DFT results

crystal, symmetry, method, remark, result
Bi4O8Sr, #2, DD-r²SCANH with spin-orbit coupling, -, theoretical E_gap 2.96 eV
Al3Gd3O12Sc2, #1, r²SCAN, -, atomic volume 10.7 A^3/atom
Ge10Rh4Sc5, #127, r²SCAN, -, net spin moment 0.00 Bohr magnetons per atom
NbPt, #51, r²SCAN, the magnetic order is undecided, maximum local magnetic moment 0.39 μB; magnetization 0.00 T; absolute spin polarisation at the Fermi level 0.00 %; ferromagnetic stabilization energy relative to the lowest competing magnetic order -7 meV per magnetic atom
O12WY6, #148, "HSE06 (on a learned potential's structures, which DFT didn't relax again where its forces were small, with any size correction from that potential's own relaxations, and in HSE06's lattice)", here with no correction for the supercell's size, O vacancy migration barrier for 3D diffusion (HSE06) 1.10 eV
NiPd3S4, #84, r²SCAN, -, formation energy from the elements -0.48 eV/atom
AgGaTeS, Cc, r²SCAN+rVV10, -, formation energy of the most stable exchange antisite pair 1.36 eV
CaGe4Ni6, #187, r²SCAN, -, mean formation energy of a set of vacancies 1.15 eV